Compound	Space group	Case	Method	Remark	Result
Sn2GeSeTe2	P3m1, #156	neutral native selenium interstitial (Se(i)), 24-atom host supercell, chemical potentials taken from the elemental phases	DFT (PBEsol)	-	formation enthalpy 1.70 eV
TiVSi4	F222	(110) surface, 8.1 Å film	r2SCAN meta-GGA	-	density of states N(E) averaged over approximately EF ± 0.2 eV 0.606 states/eV per atom
HfZrCN	P4/mmm, #123	(110) facet, 9.2 Å thick film	DFT (PBE)	doubtful: it includes the strain energy of another functional's geometry	E_surf 1.47 J/m^2
Ti2CGe MAX phase	-	neutral germanium-site vacancy (V(Ge)), simulation box of 32 atoms	r2SCAN meta-GGA	-	density of states N(E) averaged over approximately EF ± 0.4 eV 0.459 states/eV per atom